Computed values

r2SCAN meta-GGA predicts that Mn2Au8Zn (space group C2/m) has a nearest neighbours (Mn–Au) of 2.78 Å and a nearest neighbours (Au–Zn) of 2.80 Å.
r2SCAN meta-GGA predicts that PdRu$_3$Ti$_8$ (space group P4/mmm, #123) has a nearest neighbours (Ti–Ru) of 2.64 Å and a nearest neighbours (Ti–Pd) of 2.73 Å.
r2SCAN meta-GGA gives O$_2$Zn$_2$F$_5$ (space group Cmmm, #65) a nearest neighbours (O–O) of 1.15 Å and a nearest neighbours (Zn–F) of 1.96 Å.
r2SCAN meta-GGA gives Pt$_6$Sr$_2$SiSb (space group C2/m, #12) a nearest neighbours (Pt–Si) of 2.41 Å, a nearest neighbours (Pt–Sb) of 2.64 Å and a nearest neighbours (Sr–Pt) of 3.14 Å.
r²SCAN+rVV10 gives Np$_2$CeCs$_2$Se$_6$ (space group C2/m, #12) a nearest neighbours (Ce–Se) of 2.90 Å, a nearest neighbours (Np–Se) of 2.91 Å and a nearest neighbours (Cs–Se) of 3.62 Å.
r2SCAN meta-GGA predicts that Sn$_3$Ca$_2$Sr$_5$N$_2$ (space group Cmmm, #65) has a nearest neighbours (Sr–N) of 2.42 Å, a nearest neighbours (Ca–N) of 2.45 Å, a nearest neighbours (Sn–Sn) of 3.14 Å and a nearest neighbours (Sr–Sn) of 3.48 Å.
r2SCAN meta-GGA predicts that Rh$_2$V$_5$Nb (space group P$\bar{4}$m2, #115) has a nearest neighbours (V–V) of 2.38 Å, a nearest neighbours (Nb–V) of 2.42 Å and a nearest neighbours (V–Rh) of 2.67 Å.
r²SCAN+U predicts that ULiNa$_2$O$_4$ (space group I4/mmm, #139) has a nearest neighbours (U–O) of 2.00 Å, a nearest neighbours (Li–O) of 2.26 Å and a nearest neighbours (Na–O) of 2.33 Å.
r²SCAN+rVV10 predicts that C₃H₂AgN₃O₂ (space group #14) has a nearest neighbours (N–H) of 1.02 Å, a nearest neighbours (C–N) of 1.16 Å, a nearest neighbours (C–O) of 1.25 Å, a nearest neighbours (O–N) of 1.29 Å and a nearest neighbours (Ag–N) of 2.30 Å.
r2SCAN meta-GGA gives Pt$_4$Fe$_3$Ta$_2$ (space group C2/m, #12) a nearest neighbours (Fe–Pt) of 2.69 Å, a nearest neighbours (Ta–Pt) of 2.72 Å and a nearest neighbours (Ta–Fe) of 2.73 Å.
r²SCAN+rVV10 predicts that YLiCsCl$_5$ (space group C2/c, #15) has a nearest neighbours (Li–Cl) of 2.37 Å, a nearest neighbours (Y–Cl) of 2.62 Å and a nearest neighbours (Cs–Cl) of 3.35 Å.
r2SCAN meta-GGA predicts that W$_2$VNb (space group Immm, #71) has a nearest neighbours (V–W) of 2.69 Å and a nearest neighbours (Nb–V) of 2.74 Å.